| formula | space group | system | functional | result |
|---|---|---|---|---|
| La₁₂Ru₃₆Si₂₃C | P-6m2 | - | DFT-PBEsol | density 8.50 g/cm³; energy above competing phases 104 meV/atom; states at Fermi level 0.81 per eV per atom |
| Cd₂Co(BF₄)₂F₆ | P-3 | - | r2SCAN+rVV10 | density 4.22 g/cm³; cohesive energy 4.28 eV/atom |
| Hf2Zr3N4 | P-3m1 | (10-13) surface | RPBE | adsorption energy of H by RPBE -1.27 eV |
| Y₂Pd₂O₅ | P4₂/m | - | DFT-r2SCAN | net moment 0.00 μB/atom |
| olivine-type CaYGaO4 | Pnma | - | DD-r2SCANH with spin-orbit coupling | excess of the least direct gap over the band gap by DD-r2SCANH 0.00 eV |
| Ta₃Re₄Al (102) | I4/mmm | - | DFT-PBEsol | surface energy 3.48 J/m2 |
| RbNiVO₄ (0001) | R-3 | - | r2SCAN+U | ionization energy 4.14 eV |
| TlZr₂Se₄ | Cmcm | - | r2SCAN+rVV10 | net moment 0.00 μB/atom |
| MgNi | Cmcm | - | DFT-r2SCAN | bulk modulus 88 GPa |
| ordered Hg₀.₅Zn₀.₅Se₀.₇₅S₀.₂₅ | C2 | - | r2SCAN+rVV10 | density 6.77 g/cm³; energy above competing phases 41 meV/atom; cohesive energy 2.54 eV/atom |
| ZnScGaO4 | P2/m | - | DFT-HSE06 | net moment 0.00 μB/atom |
| Ba₅Ru₆O₂₄ | P-1 | - | DFT-r2SCAN | theoretical band gap 0.00 eV |
| CaNiSi₂O₆ clinopyroxene (110) | - | - | r2SCAN+U | surface energy 1.07 J/m2 |
| K2Sn2O3 | Pmmn | - | r2SCAN+rVV10 | theoretical band gap 1.35 eV |
| B2 PdBe (210) | - | - | DFT-r2SCAN | surface energy 1.91 J/m2 |
| Sc3HfN | P-3m1 | - | DFT-r2SCAN | volume 18.9 Å³/atom |
| LiCuGaAlS₄ | P222₁ | P substituting for S | the study of a defect (r2SCAN+rVV10, against HSE06's band edges) | defect's formation energy in mid-gap, under the growth that favours it 0.43 eV; peak energy of the acceptor's emission 1.83 eV |
| Hf₂Ta₆B₆C₅ | P-6m2 | - | DFT-r2SCAN | net moment 0.00 μB/atom |
| Co₃GeSi₂ | P6/mmm | - | DFT-r2SCAN | volume 12.6 Å³/atom |
| GaAl3Sb4 | Pmn21 | (120) surface | r2SCAN+rVV10 | surface energy 0.66 J/m2 |
| GdCu₅In (11-23) | R-3m | - | DFT-r2SCAN | surface energy 1.46 J/m2 |
| AcSBr | Pbca | - | r2SCAN+rVV10 | energy of formation -2.49 eV/atom |
| KPtGa₆ | P4/nbm | - | DFT-r2SCAN | bulk modulus 23 GPa |
| Ba₆Ge₃B₄N₄ | Pm | - | r2SCAN+rVV10 | density 4.64 g/cm³; energy above competing phases 74 meV/atom; cohesive energy 5.05 eV/atom; states at Fermi level 0.02 per eV per atom |